Calculated properties

Calculations on InGa3PSb3 (Amm2) with r2SCAN yield a calculated VBM–CBM gap of 0.27 eV.

With r2SCAN, we obtain for AgPd2Bi (P4/mmm, no. 123) (remark: doubtful) a density of states N(E) averaged over approximately EF ± 0.4 eV of 0.394 states/eV per atom.

With PBEsol, we obtain for the (010) surface of Li2Ba2ZrS5 (C2/m, no. 12) (6.0 Å slab) an ionization potential (IP) of 4.46 eV.

With HISS, we obtain for the (11-20) surface of Sc4Pt2AgZn (R-3m, no. 166) (9.3 Å slab) a vacuum work function of 3.79 eV.